Simulation summary

Calculations on vacancy-assisted diffusion of substitutional Y on In sites in c-In2O3 (path: the lowest for long-range travel, charge -3) with DFT-HSE06 (remark: a rival form or path lies close; not checked against measurements) yield a migration volume (positive if pressure raises the barrier) of -0.2 Å^3, a biaxial strain sensitivity of the activation energy for migration, (001) plane, tension positive, signed minimum over orientations of -159 meV/%, a dE_m/dε for in-plane biaxial strain, (001) plane (ε > 0 in tension, max. over orientations) of 165 meV/%, a lowest (signed) strain coefficient of the migration energy among orientations, under uniaxial tension along [110] of -61 meV/% and a maximum strain derivative of the migration barrier over orientations, uniaxial stress along [110] (tensile strain positive) of 101 meV/%.

With DFT-PBEsol, we obtain for an O vacancy in a stack of orthorhombic Hf0.5Zr0.5O2 between W(001) electrodes (d = 2.0 Å from the electrode's outermost plane, interface 1, 2 Hf + 1 W coordination, 7.5×10¹³ cm^-2) (remark: one site in one model) a ΔN_Bader of the electrode due to the defect (positive for electrons gained) of 0.72.

Calculations on the Al self-interstitial (Al(i)) in AuAl (P21/m, #11) (lattice parameter β = 92 deg) with RPBE + dilute-defect thermodynamics (remark: not checked against measurements) yield an effective defect formation energy in the stoichiometric compound at low temperature of 1.73 eV.

With transition-state theory on rev-vdW-DF2//r2SCAN+rVV10, we obtain for the reaction [C4H12NSi]* + Ru(tmm)(CO)3 → [C4H12NSi]Ru(tmm)(CO)2* + CO (Ru(tmm)(CO)3 = tricarbonyl(trimethylenemethane)ruthenium) at a full inhibitor layer of bis(dimethylamino)dimethylsilane (bound by SiMe2(NMe2)2 + H* → SiC4H12N* + C2H7N; 1.7 per nm²) on a-HfO2 slab with 6.7 surface OH per nm² (cell footprint 1.19 nm², gas pressure set to 10 Pa) (remark: not checked against measurements; an unconfirmed saddle; one patch of a glass that a learned potential made; with estimated vibrations) a log10 of the first-order rate constant for reaction of the adsorbed species, in s⁻¹, at 250 °C of -6.6.

Calculations on the ligand-exchange equilibrium [B(OH)3] + C2H5NO2 ⇌ [B(C2H4NO2)(OH)2] + H2O in water (ligand, in any protonation state: glycinate) with PBE0-D3(BJ)/SMD//B3LYP-D4 with 12 explicit outer waters (remark: not checked against measurements, and ωB97M-V/SMD's mean absolute error on binding constants is 1.8 log units) yield a log_10 K (25 °C) of -3.4.

With ωB97M-V//r2SCAN+rVV10, we obtain for the reaction O-H* + Hf(NMe2)4 → O-Hf(NMe2)3* + HNMe2 (Hf(NMe2)4 = tetrakis(dimethylamido)hafnium) at a full inhibitor layer of butanoic acid (bound by nPrCOOH + OH* → C4H7O2* + H2O; 3.4 per nm²) on a-SiO2 slab with 4.1 surface OH per nm² (lateral cell area: 1.45 nm²) (remark: not checked against measurements; an unconfirmed saddle; one patch of a glass that a learned potential made; the slab has a lower form) a transition-state level, with the zero of energy at the separated reactants of 0.14 eV and an E_a from the adsorbed state of 1.11 eV.

With RPBE//rev-vdW-DF2, we obtain for Ta(NH)F5(ads) on nitrogen-terminated ε-TaN(10-11) (remark: the same calculation in rev-vdW-DF2 missed its lab check; some starts fell apart, so it may be short-lived) an E_form using solid Ta and HF, NH3 and H2 gases as references of -7.63 eV.

With ωB97X-D3(BJ), we obtain for gaseous RuCl3(NH2)⁻ (quartet, anion of: amidotrichlororuthenium) (remark: a ground state's spin is unsure) a shortest center-to-ligand Ru-Cl distance of 2.302 Å, a largest Ru–Cl separation between centre and ligand of 2.322 Å, a Ru–N interatomic distance of 1.930 Å, a minimum Cl-Ru-Cl angle of 93 deg, a ∠(Cl–Ru–Cl)_max of 173 deg and a min ∠Cl-Ru-N of 86 deg.

With optB86b-vdW, we obtain for a parallel bilayer of WSe2 in AbA AbA stacking (under a vertical pressure of 4 GPa, sites lettered from the bottom, anions in capitals) (remark: not checked against measurements; sensitive to the choice of valence shells) a generalised stacking-fault enthalpy measured from the AbA BcB registry of 207.09 meV per unit cell and a perpendicular distance between facing atomic planes of neighbouring layers of 3.421 Å.

With r2SCAN ΔSCF on HSE06 geometries, we obtain for a Si atom (bonded to 1 O at 1.64 Å, 2 N at 1.73 to 1.76 Å and 1 Si at 2.52 Å; 1.4 Å from the defect's centre; 5.0 Å into the amorphous Si4O5N2 from the interface) at an O vacancy (charge 0; 4.8 Å into the amorphous Si4O5N2 from the interface) in a stack of (001)Si/Si4O5N2 structure (remark: atoms' shifts narrowly missed their lab check; one small model of the interface; the frozen core made Si's shifts 12% too large in test molecules; includes this model's interface dipole) a binding-energy shift of the Si 2p photoemission line from its mean position in the defect-free Si interior of 2.70 eV.

With r2SCAN + one-dimensional multiphonon theory with HSE06 coupling, we obtain for a substitutional Fe impurity at the Ga site (Fe(Ga)) in InGaZnO4 (P2/m, #10) (ordered cations, spin moment of 4 μB in the +1 charge state and 5 μB in the 0 charge state) (remark: from an extrapolated curve; other routes probably dominate; such values missed their lab check badly, and real capture can be far faster) a hole trapping cross-section at room temperature, direct multiphonon mechanism, trap charge 0 before capture of 1.1e-17 cm².

Calculations on one N atom replacing one O atom in amorphous In-Ga-Zn oxide (In:Ga:Zn atomic ratio 1:2:1) (site mean) with HISS (remark: a learned potential made the glass; not checked against measurements, and a related check on crystals missed; a single hole may be bound too weakly) yield a trap depth E_c − E_t (+1/0) of 1.62 eV, a trap depth E_c − E_t (0/−1) of 1.23 eV, a trap level E_t − E_v (+1/0) of 2.04 eV and a trap level E_t − E_v (0/−1) of 2.43 eV.